## F6HgLaNa in P3
r²SCAN results
splitting of the top two valence bands: 0.00 eV

## Fe6IrGe in P4/mmm
r²SCAN results
elastic stiffness C11: 285 GPa
elastic stiffness C12: 55.4 GPa
elastic stiffness C13: 149 GPa
elastic stiffness C33: 210 GPa
elastic stiffness C44: 106 GPa
elastic stiffness C66: 30.7 GPa

## NbPd2Se3 in P21/m
r2SCAN+rVV10 results
minimum Pd–Se interatomic distance: 2.47 Å
minimum Nb–Se interatomic distance: 2.53 Å

## ordered Hf2.5Ti0.5Ru2 in P4/mmm
r²SCAN results
N(E_F) with SOC: 0.48 per eV per atom
atomization energy per atom with SOC: 6.60 eV per atom

## CoO4Sr2 in C2/m
r2SCAN+U results
saturation magnetic polarisation J_s: 0.38 T
DOS spin polarization at E_F: 100 %

## BBr4Cs in Cmcm
r2SCAN+rVV10 results
electron occupation of the 5p subshell per cesium atom: 6.0
occupied Cs 5p band center relative to the valence band maximum: -6.54 eV
electron occupation of the 2p subshell per boron atom: 2.2
electron occupation of the 4p subshell per bromine atom: 5.3
occupied Br 4p band center relative to the valence band maximum: -1.36 eV

## Ca3N6PaPu2 in C2/m
r²SCAN results
formation energy: -1.56 eV per atom

## Au9In2La3 in Immm
r²SCAN results
ratio of absorption cross-section to particle volume for a small sphere suspended in water at wavelengths of 400 to 700 nm: 23 μm²/μm³
ratio of absorption cross-section to particle volume for a small sphere suspended in water at wavelengths of 700 to 1350 nm: 4.5 μm²/μm³

## KO5SnV in C2/c
r²SCAN results
splitting of the top two valence bands: 0.23 eV

## PS2 in P21
r2SCAN+rVV10 results
electron occupation of the 3p subshell per phosphorus atom: 2.9
electron occupation of the 3p subshell per sulfur atom: 4.3
occupied S 3p band center relative to the valence band maximum: -3.37 eV

## IS2SbSr in P21/m
r2SCAN+rVV10 results
electron occupation of the 5s subshell per antimony atom: 1.8
occupied Sb 5s band center relative to the valence band maximum: -7.99 eV
electron occupation of the 5p subshell per antimony atom: 2.4
electron occupation of the 3p subshell per sulfur atom: 4.9
occupied S 3p band center relative to the valence band maximum: -2.05 eV
electron occupation of the 5p subshell per iodine atom: 5.7

## CaPdGe2 in Immm
r²SCAN results
absorptive part of the interband relative permittivity at 3 eV: 10
absorptive part of the interband relative permittivity at 5 eV: 7.1